First-principles data

DFT-PBEsol gives Pt3RhCu2Al6 (space group I4mm) (-1% biaxial strain in the (001) plane) (remark: without LO-TO splitting) a maximum zone-center phonon frequency (no LO-TO splitting) of 341 cm^-1.